Task: estimate the HSE06@PBE result for cubic K2NaAlF6 (dipotassium sodium aluminum hexafluoride) (Fm-3m) ((111)-plane biaxial strain: -1.5%).
Answer: theoretical minimum vertical band gap 9.520 eV

Task: estimate the SevenNet-l3i5 (machine-learned potential) result for tetragonal Ba2YNbO6 (barium yttrium niobate) (P4/mmm).
Answer: elastic constant C44 54.63 GPa